With ωB97M-V//ωB97X-D3(BJ), we obtain for the protonolysis reaction GeH<sub>4</sub>(g) + HN(CH<sub>3</sub>)<sub>2</sub>(g) → GeH<sub>3</sub>N(CH<sub>3</sub>)<sub>2</sub>(g) + H<sub>2</sub>(g) a transmission coefficient κ (Eckart tunneling, highest TS, 100 °C) of 3.9, a transmission coefficient κ (Eckart tunneling, highest TS, 200 °C) of 2.1, a transmission coefficient κ (Eckart tunneling, highest TS, 300 °C) of 1.6 and a transmission coefficient κ (Eckart tunneling, highest TS, 400 °C) of 1.4.
With HSE06 ΔSCF on r²SCAN geometries, we obtain for an O atom (of a hydroxyl; neighbours Ga at 1.91 Å (which has 5 O), Ga at 1.91 Å (6 O); H at 0.971 Å; 0.97 Å from the defect) at interstitial H (charge +1; as a hydroxyl; nearest metals Ga at 2.3 Å, Ga at 2.4 Å, Ga at 2.7 Å, Ga at 2.9 Å and Ga at 3.1 Å) in amorphous Ga-Zn oxide (Ga:Zn = 5:1) (remark: a learned potential made the glass; without the cell's charged background, about 0.2 eV higher per unit of positive charge) an O 1s chemical shift in binding energy, referenced to the average of all O sites in the defect-free film of 1.05 eV.
With a mean-field microkinetic model on r²SCAN+rVV10//rev-vdW-DF2 (worse than guessing on published processes), we obtain for thermal ALD of NiSi on Ni/Si-terminated NiSi(010) (axes b < a < c) from Ni(CH2CHCH2)Cp, then SiHCl3, then H2 (doses: 10 Pa for 2 s then 100 Pa for 10 s then 100 Pa for 10 s, with 5 s purges) (remark: this model missed its lab check; growth from the precursor alone may be false; the precursor already loosens a ligand as it lands; the model has no sink for the precursor's carbon, so any that stays limits growth; some by-products' volatility is assumed; saturation is unsure, as dense layers rebuild the surface; no growth of NiSi, with solid NiCl2 favoured; that may be false, as this functional puts deposition too far uphill; not yet steady) a net Ni growth per cycle at 100 °C of 0.082 atoms/nm² and a net Si growth per cycle at 100 °C of 0.00 atoms/nm².
With HSE06, we obtain for Ba on Hf's site next to Ta on Hf's site in monoclinic HfO2 (P21/c) (net spin 1 μB at charge -2 and 2 μB at charge -3) (remark: the spin is unsure; the pair isn't bound at some charges; such energies were too low in their lab check) a vertical optical ionization energy, electron to the conduction band, initial charge state -3 of 0.89 eV.